Computed values

GaZn$_3$Ir$_2$Fe$_4$Ru$_2$Ti$_4$ (No. 42) (6 GPa) was studied in PBEsol, where its mean atomic volume equals 13 Å^3/atom.

CuAgAl2Te4 (P1) (+2% biaxial strain in the (001) plane) was studied in r2SCAN, where its mean atomic volume equals 30 Å^3/atom.